Calculated properties

| Compound | Functional | Remark | Calculated Eg (insulator) [eV] |
|---|---|---|---|
| GaN/a-Sn₀.₉Ta₀.₁O₂.₀₅ interface | dielectric-dependent PBE0 | a learned potential made the glass | 3.410 |
| InAlAs₂/a-HfO₂ interface | dielectric-dependent PBE0 | a learned potential made the glass; this method failed its lab check | 6.232 |
| amorphous Si0.8Al0.2O1.9 on monolayer MoTe2 | dielectric-dependent PBE0 | a learned potential made the glass; this method failed its lab check | 8.977 |
| GaN/a-Nb₀.₆Hf₀.₄O₁.₄N₀.₆ interface | dielectric-dependent PBE0 | a learned potential made the glass | 3.409 |
| GaN/a-Nb₀.₆Zr₀.₄O₂.₃ interface | dielectric-dependent PBE0 | a learned potential made the glass | 5.175 |
| InSb/a-Si₀.₉Mg₀.₁O₁.₉ interface | dielectric-dependent PBE0 | a learned potential made the glass; this method failed its lab check | 8.869 |
| InGaAs₂/a-Ga₀.₆Y₀.₄O₀.₉₁N₀.₃₉ interface | dielectric-dependent PBE0 | a learned potential made the glass; this method failed its lab check | 3.819 |
| GaN/a-Si₂Y₂O₇ interface | dielectric-dependent PBE0 | a learned potential made the glass | 7.295 |
| Si/a-Si₀.₈Hf₀.₂O₂ interface | dielectric-dependent PBE0 | a learned potential made the glass; this method failed its lab check | 8.956 |
| GaN/a-Zr₀.₆Si₀.₄O₁.₂₂N₀.₅₂ interface | dielectric-dependent PBE0 | a learned potential made the glass | 4.945 |
| 4H-SiC/a-Hf₀.₆Mg₀.₄O₁.₆ interface | dielectric-dependent PBE0 | a learned potential made the glass | 6.239 |
| 1L MoSe₂/a-Al₀.₅Si₀.₅O₁.₂₇N₀.₃₂ interface | dielectric-dependent PBE0 | a learned potential made the glass; this method failed its lab check | 6.892 |
| amorphous Sc0.6Ta0.4O1.9 on GaN | dielectric-dependent PBE0 | a learned potential made the glass | 5.772 |
| 1L MoS₂/a-Ti₀.₆Al₀.₄O₁.₃₁N₀.₃₃ interface | dielectric-dependent PBE0 | a learned potential made the glass; this method failed its lab check | 4.106 |
| 4H-SiC/a-Al₀.₅Y₀.₅O₁.₀₉N₀.₂₇ interface | dielectric-dependent PBE0 | a learned potential made the glass | 4.891 |
| GaN/a-Mg₀.₆Sc₀.₄O₀.₈₇N₀.₂₂ interface | dielectric-dependent PBE0 | a learned potential made the glass | 4.247 |
| amorphous P0.8Si0.2O2.06N0.23 on GaN | dielectric-dependent PBE0 | a learned potential made the glass | 8.946 |
| 1L MoSe₂/a-SiO₁.₂₂N₀.₅₂ interface | dielectric-dependent PBE0 | a learned potential made the glass; this method failed its lab check | 6.575 |
| Si₃Ge/a-Zr₀.₈Ta₀.₂O₂.₁ interface | dielectric-dependent PBE0 | a learned potential made the glass; this method failed its lab check | 5.549 |
| 4H-SiC/a-Y₀.₆Be₀.₄O₁.₃ interface | dielectric-dependent PBE0 | a learned potential made the glass | 6.346 |
| amorphous B0.5Ga0.5O0.91N0.39 on Ge | dielectric-dependent PBE0 | a learned potential made the glass; this method failed its lab check | 5.457 |
| amorphous Ga0.8Zr0.2O1.6 on GaN | dielectric-dependent PBE0 | a learned potential made the glass | 5.125 |
| amorphous Ti0.8Ta0.2O2.1 on Si | dielectric-dependent PBE0 | a learned potential made the glass; this method failed its lab check | 4.865 |
| amorphous Sm0.6Lu0.4O1.09N0.27 on 4H-SiC | dielectric-dependent PBE0 | a learned potential made the glass; 4f levels left out | 3.657 |